Computed values

Formula	Space group	Functional	Remark	Hole mass (harmonic mean over directions) [m_e]
Mg4SSeTe2	Amm2	HSE06	doubtful	0.526
WMo3S8	P-6m2	r²SCAN	-	0.739
Ba1 F4 Pb1	P4/mmm, No. 123	LDA	-	2.705
Mg2GeZnO4	Pmm2	rVV10	-	0.810